First-principles data

compound  space group  case  functional  theoretical E_g (direct) [eV]  expt.
monoclinic InGa3Al2N6  Cm  -  HSE06@PBE  2.966  -
B1 NaBr  -  at 3 GPa  HSE06@PBE  5.689  NaBr (rock-salt, Fm-3m) at ambient pressure: band gap = 7.5 eV (approximate)
tetragonal TlGaO2  P4mm  -  r2SCAN  1.946  -
GaSe  -  sheet  LDA  2.287  -
orthorhombic AgInClBr  Amm2  -  HSE06@PBE  2.705  -
Ge3TiO8  C2/m  on the lattice of Ge3SiO8  WC  2.129  -
rock-salt MgS  Fm-3m  -  HSE06@PBE  4.956  -
tetragonal LiBeP  P4/nmm  using the LiBeAs cell parameters  GW (G₀W₀@PBE)  2.406  -